Task: estimate the LAK on r2SCAN geometries result for an In atom (bonded to 6 O; 2.67 Å from the defect) at interstitial H (charge +1; as a hydroxyl; nearest metals Zn at 2.4 Å, In at 2.6 Å, In at 2.7 Å, In at 2.7 Å and Zn at 3.0 Å) in amorphous indium-zinc oxide (2:1 In:Zn) (remark: such values missed their lab check, which had only other elements; a learned potential made the glass; includes a lasting rearrangement of the glass).
Answer: nuclear quadrupole interaction constant C_Q(¹¹⁵In) -130 MHz

Q: What does LAK on r2SCAN geometries give for an In atom (bonded to 5 O and 1 H; to 6 O without the defect; 2.08 Å from the defect) at an O vacancy holding one H (charge +1; as H on metal; the missing O was bonded to 4 In; nearest metals In at 2.1 Å, In at 2.1 Å, In at 2.4 Å, In at 2.5 Å and In at 3.5 Å) in a-In2O3 (remark: such values missed their lab check, which had only other elements; a learned potential made the glass; the sign means little, as η is near 1)?
A: The nuclear quadrupole interaction constant C_Q(¹¹⁵In) is -154 MHz.

Q: What does r2SCAN meta-GGA give for an In atom (bonded to 5 O; 3.27 Å from the defect) at interstitial H (charge -1; as H on metal; nearest metals In at 1.9 Å, In at 1.9 Å, In at 3.1 Å, In at 3.3 Å and Zn at 3.4 Å) in amorphous indium-zinc oxide (5:1 In:Zn) (remark: such values missed their lab check, which had only other elements; a learned potential made the glass; usually not the lowest form at this charge)?
A: The nuclear quadrupole interaction constant C_Q(¹¹⁵In) is 196 MHz and the EFG tensor asymmetry is 0.87.

Task: estimate the HSE06 on r2SCAN geometries result for an In atom (bonded to 6 O; 3.96 Å from the defect) at interstitial H (charge -1; as H on metal; nearest metals Ga at 1.7 Å, In at 1.9 Å, Ga at 3.0 Å, Ga at 3.3 Å and In at 3.3 Å) in amorphous indium-gallium oxide (1:2 In:Ga) (remark: such values missed their lab check, which had only other elements; a learned potential made the glass; usually not the lowest form at this charge).
Answer: nuclear quadrupole interaction constant C_Q(¹¹⁵In) -196 MHz

Task: estimate the HSE06 on r2SCAN geometries result for an In atom (bonded to 6 O at 2.06 to 2.36 Å) in amorphous In-Zn oxide (In:Zn = 1:2) (defect-free, quenched sample 5) (remark: such values missed their lab check, which had only other elements; a learned potential made the glass; the sign means little, as η is near 1).
Answer: nuclear quadrupole interaction constant C_Q(¹¹⁵In) 171 MHz

Q: What does HSE06 on r2SCAN geometries give for an In atom (bonded to 5 O; 3.55 Å from the defect) at interstitial H (charge -1; as a hydroxyl; nearest metals In at 2.5 Å, In at 2.6 Å, In at 2.8 Å, In at 3.0 Å and In at 3.3 Å) in amorphous In-Ga oxide (In:Ga = 3:1) (remark: such values missed their lab check, which had only other elements; a learned potential made the glass; it may ionize in a larger cell; metals trap two of the electrons, and in HSE06 such forms are almost never as stable as charge +1)?
A: The nuclear quadrupole interaction constant C_Q(¹¹⁵In) is -270 MHz.

Q: What does LAK on r2SCAN geometries give for an In atom (bonded to 5 O; 3.42 Å from the defect) at interstitial H (charge +1; as a hydroxyl; nearest metals Ga at 2.4 Å, Zn at 2.7 Å, In at 2.7 Å, Ga at 2.8 Å and In at 3.2 Å) in amorphous In-Ga-Zn-O (In:Ga:Zn = 3:2:1) (remark: such values missed their lab check, which had only other elements; a learned potential made the glass)?
A: The nuclear quadrupole interaction constant C_Q(¹¹⁵In) is -294 MHz.

Task: estimate the HSE06 on r2SCAN geometries result for an In atom (bonded to 5 O; 3.82 Å from the defect) at interstitial H (charge +1; as a hydroxyl; nearest metals Ga at 2.6 Å, In at 2.7 Å, In at 2.8 Å, In at 2.8 Å and Ga at 3.1 Å) in amorphous indium-gallium oxide (2:1 In:Ga) (remark: such values missed their lab check, which had only other elements; a learned potential made the glass).
Answer: nuclear quadrupole interaction constant C_Q(¹¹⁵In) -368 MHz

Q: What does r2SCAN meta-GGA give for an In atom (bonded to 6 O at 2.10 to 2.55 Å) in amorphous indium-gallium oxide (1:1 In:Ga) (non-defective cell, melt-quench realization 5) (remark: such values missed their lab check, which had only other elements; a learned potential made the glass)?
A: The nuclear quadrupole interaction constant C_Q(¹¹⁵In) is 267 MHz and the EFG tensor asymmetry is 0.23.

Task: estimate the HSE06 on r2SCAN geometries result for an In atom (bonded to 6 O at 2.13 to 2.29 Å) in amorphous In-Ga-Zn-O (In:Ga:Zn = 2:3:1) (non-defective cell, melt-quench realization 6) (remark: such values missed their lab check, which had only other elements; a learned potential made the glass).
Answer: nuclear quadrupole interaction constant C_Q(¹¹⁵In) 101 MHz

Task: estimate the LAK on r2SCAN geometries result for an In atom (bonded to 5 O; 3.69 Å from the defect) (the higher in coupling of 2 such) at an O vacancy with one H 3.9 Å away (charge -1; as H on metal; the missing O was bonded to 1 In and 3 Zn; the metals nearest to the vacant site are Zn at 1.5 Å, Zn at 1.7 Å, Zn at 1.8 Å, Zn at 2.6 Å and Zn at 2.9 Å) in amorphous indium-zinc oxide (1:3 In:Zn) (remark: such values missed their lab check, which had only other elements; a learned potential made the glass; metals trap two of the electrons, and in HSE06 such forms are almost never as stable as charge +1).
Answer: nuclear quadrupole interaction constant C_Q(¹¹⁵In) 273 MHz

Q: What does r2SCAN meta-GGA give for an In atom (bonded to 5 O; 2.89 Å from the defect) (the higher in coupling of 2 such) at interstitial H (charge -1; as H on metal; nearest metals In at 1.8 Å, Ga at 2.3 Å, In at 2.9 Å, In at 2.9 Å and In at 3.7 Å) in amorphous In-Ga-Zn-O (In:Ga:Zn = 10:1:1) (remark: such values missed their lab check, which had only other elements; a learned potential made the glass; usually not the lowest form at this charge; the sign means little, as η is near 1)?
A: The nuclear quadrupole interaction constant C_Q(¹¹⁵In) is -209 MHz and the EFG tensor asymmetry is 0.92.